Within LDA, Rh3Pd2Be3 in P4/mmm, #123 (remark: the magnetic order is undecided) is found to have a magnetic moment of 0.11 μ_B/atom.
Cs2Ba2TiNb2O10 in Amm2, #38 was studied in r2SCAN, where its shear modulus of elasticity equals 33 GPa and its Young's modulus (Y) equals 83 GPa.
GeSCl2 in Pna21, #33 was studied in HSE06, where its calculated band gap equals 4.82 eV.
A N-for-C substitution in 3C-SiC in F-43m, #216 was studied in the study of a defect (r2SCAN+rVV10, against HSE06's band edges), where its defect formation enthalpy at mid-gap E_F under the growth conditions most favourable to the defect equals -0.26 eV.
Ba9Ge4O in I4/m, #87 was studied in r2SCAN, where its atomic volume equals 36.3 Å³ per atom.
Within r2SCAN, CsLiMg6(BF4)14 in P-3, #147 is found to have a proportion of the equilibrium particle surface occupied by the dominant facet type of 72 % and an elongation of the equilibrium crystal habit of 1.
Within r2SCAN, Tl4MoO5(101) surface in I-4, #82 is found to have a specific surface energy of 0.22 J/m2.
LiBiTe2 in R-3m, #166 was studied in r2SCAN+rVV10, where its shear modulus of elasticity equals 21 GPa and its Young's modulus (Y) equals 52 GPa.